First-principles data

GGA-PBEsol predicts that a (110)-oriented surface of ZnCo3 in #123 (8.9 Å film) has a density of electronic states g(E) within roughly 0.2 eV on either side of the Fermi level of 1.200 states/eV per atom, a spin polarization near the Fermi level of -67.90 % and a largest atomic spin magnetic moment of 1.846 μB. r2SCAN meta-GGA predicts that a (110)-oriented surface of PdLaSi in #109 (12.0 Å film) has a density of electronic states g(E) within roughly 0.2 eV on either side of the Fermi level of 0.490 states/eV per atom. r2SCAN+D3(BJ) predicts that the (100) surface of SrMg2PtSi in I4mm (8.8 Å film) has a density of electronic states g(E) within roughly 0.2 eV on either side of the Fermi level of 0.439 states/eV per atom. r2SCAN+rVV10 predicts that a (001)-oriented surface of AlNi4 in #87 (7.1 Å film) has a density of electronic states g(E) within roughly 0.2 eV on either side of the Fermi level of 1.531 states/eV per atom. HSE06 hybrid DFT predicts that a (010)-oriented surface of NbW2TiO8 in #35 (10.3 Å film) has a density of electronic states g(E) within roughly 0.2 eV on either side of the Fermi level of 0.305 states/eV per atom. HSE06 hybrid DFT gives a (100)-oriented surface of Zn2AuPd8 in #12 (13.1 Å film) a density of electronic states g(E) within roughly 0.2 eV on either side of the Fermi level of 0.504 states/eV per atom. r2SCAN meta-GGA predicts that the (100) surface of MgYSc in P4/nmm (5.0 Å film) has a density of electronic states g(E) within roughly 0.2 eV on either side of the Fermi level of 1.595 states/eV per atom. r2SCAN meta-GGA gives a (110)-oriented surface of Co4Mn in #87 (3.9 Å film) a density of electronic states g(E) within roughly 0.2 eV on either side of the Fermi level of 0.689 states/eV per atom, a spin polarization near the Fermi level of -65.58 % and a largest atomic spin magnetic moment of 3.569 μB. HSE12 predicts that a (110)-oriented surface of MoV2Nb in #123 (6.5 Å film) has a density of electronic states g(E) within roughly 0.2 eV on either side of the Fermi level of 0.848 states/eV per atom. r2SCAN meta-GGA predicts that HfSrSb2 in #166 has a density of electronic states g(E) within roughly 0.2 eV on either side of the Fermi level of 0.172 states/eV per atom and a ⟨vF⟩ of 5.731 10⁵ m/s. r2SCAN+SOC predicts that PtIn2 in I4/mcm has a density of electronic states g(E) within roughly 0.2 eV on either side of the Fermi level of 0.377 states/eV per atom. HSE06 hybrid DFT gives a (100)-oriented surface of InLa4Te3 in #139 (6.4 Å film) a density of electronic states g(E) within roughly 0.2 eV on either side of the Fermi level of 0.409 states/eV per atom.